Calculated properties

Task: estimate the detailed balance with unit sticking on r2SCAN+rVV10//rev-vdW-DF2 result for Ru(dmpd)2 adsorbed on Ru(10-11) (dmpd: 2,4-dimethylpentadienyl) (remark: the same calculation in rev-vdW-DF2 missed its lab check on binding energies).
Answer: log10 k_des (s⁻¹) at 200 °C -1.4, log10 k_des (s⁻¹) at 300 °C 1.9 and log10 k_des (s⁻¹) at 400 °C 4.1

Q: What does HSE06-D3//r2SCAN+rVV10 give for acetylacetone (enol) adsorbed on bare α-Al2O3(0001) (coverage 0.73 per nm², reacted: split into C5H7O2 (on Al) and H (on O), 1 O-H bond opened) (remark: other products may be lower)?
A: The adsorption energy of the reacted state relative to the gas-phase molecule (negative if exothermic) is -3.12 eV.

Task: estimate the RPBE//rev-vdW-DF2 result for SiF₃I(ads) → SiF₃(ads) + I(ads) on Si-terminated NiSi₂(111) (remark: the reactant is unbound in this method, so this means little).
Answer: reaction barrier measured from the adsorbed reactant 0.61 eV

Q: What does r2SCAN+rVV10 give for (0001)-oriented wurtzite Al₀.₆₇Sc₀.₃₃N between short-circuited zirconium-terminated ZrN(111) electrodes (film thickness 8 cation planes, less abundant cation ordered in zigzag chains, rock-salt-structured ZrN strained in-plane to match the film, atomically sharp interfaces, single-domain state) (remark: not checked against measurements)?
A: The lower principal value of the electrode's lattice-mismatch strain when fitted to the film (positive if stretched) is 0.5 % and the upper principal value of the electrode's lattice-mismatch strain when fitted to the film (positive if stretched) is 1.0 %.

Q: What does PBEsol + Landauer transport give for F at the Σ7(321)[1̄11] symmetric tilt GB in bcc Mo (interstitially segregated, 1.08 solute atoms per square nanometre) (remark: the same calculation in r2SCAN missed its lab check on pure metals' clean boundaries; may not be converged)?
A: The RA_doped − RA_clean is 0.051 fΩ m², the resistance–area product (RA) is 0.790 fΩ m², the mean electron reflectance is 49.3 % and the Landauer conductance per unit area is 0.6246 ×10¹⁵ S/m².

Q: What does GGA-PBEsol give for Pt_C in cubic diamond (C) (q = +2) (remark: from a small supercell, whose images affect the defect strongly)?
A: The distance between Pt and its 4 nearest C neighbours is 1.85 Å and the stretching force constant between platinum and each of its 4 nearest carbon atoms is 29.6 eV/Å².

Task: estimate the r²SCAN result for O_i in a supercell of m-ZrO₂(010) between TiN(001) electrode slabs with an added 5.5 O per nm² (distance to the outermost electrode plane 2.5 Å, interface 1, sheet density 9.2×10¹³ cm⁻²) (remark: one site in one model; not checked against measurements).
Answer: defect formation energy for electrons exchanged with the electrode Fermi level, with respect to O₂ molecules -1.93 eV

Task: estimate the ωB97M-V/SMD//B3LYP-D4 result for aqueous silicon–silicon bond oxidation in the SiH₂F–SiH₃ cluster model of Si with peracetic acid as the oxidizer (3 more waters included explicitly, 1 mol dm⁻³ etchant, oxidation proceeds stepwise) (remark: this method missed its lab check).
Answer: complexation free energy at 25 °C (reactant complex minus separated reactants) 22.3 kJ mol⁻¹, free energy of TS1 with respect to the isolated reactants at 25 °C (Si–O formation with 2 H transfers) 37.9 kJ mol⁻¹, Gibbs free energy of the intermediate (adduct) relative to the separated reactants at 25 °C 36.0 kJ mol⁻¹, Gibbs free energy of TS2 (Si–O bond formation, Si–Si and O–O bond cleavage, 2 H transfers) relative to the separated reactants at 25 °C 76.2 kJ mol⁻¹ and relative Gibbs energy of the post-reaction complex (25 °C, separated reactants as zero) -517.6 kJ mol⁻¹

Q: What does HSE06-D3(BJ)//r2SCAN+rVV10 give for the reaction Si-H* + Ir(acac)3 → Si-Ir(acac)2* + Hacac (ligand exchange on a hydrogen-ended surface) on H-covered Si(100)-(2×1) at 1 ML (one H per dimer atom) (lateral cell area of 1.18 nm²) (remark: not checked against measurements)?
A: The desorption energy E_des (gaseous product) is 0.85 eV.

Task: estimate the rev-vdW-DF2 result for the reaction Al(C2H5)3* + Ti(N(CH3)2)2Cl2* → Al(C2H5)3Cl* + Ti(N(CH3)2)2Cl* on Al-terminated Al3Ti(110) (remark: the program warned about an electronic state; close to its periodic image, so may depend on the cell's size; a lower path, on which other bonds change too, may exist; a reactant or product has no intact minimum).
Answer: Ti-Cl separation at the saddle point for the dissociating bond 3.73 Å, Al–Cl distance in the transition state, forming bond 2.52 Å, magnitude of the TS imaginary frequency with the slab atoms held fixed 45 cm^-1 and q_Bader(ads) at the TS -1.68 e

Task: estimate the PBEsol on HSE06 geometries result for Gaᵢ in monoclinic InGaZnO₄ (space group P2/m, #10) (Ga and Zn ordered in rows, charge +2, spin 1/2, about Cs symmetry, nucleus: In with 4 O at 2.07 to 2.12 Å, 2 Ga at 2.47 to 2.92 Å and 2 Zn at 2.89 Å, part of the defect and with the most spin) (remark: this charge is never the stable one).
Answer: ¹¹⁵In nuclear quadrupole coupling constant -95.2 MHz and Voronoi atomic spin population ρ 0.139 electrons

Task: estimate the PBE0-D3(BJ) result for gaseous CHCNH2.
Answer: electric dipole moment 1.80 D, HOMO energy (E_HOMO) -6.57 eV, theoretical frontier orbital energy gap 6.23 eV, zero-point energy (ZPE) 117.0 kJ mol⁻¹ and standard absolute entropy, 298 K 253 J/(mol K)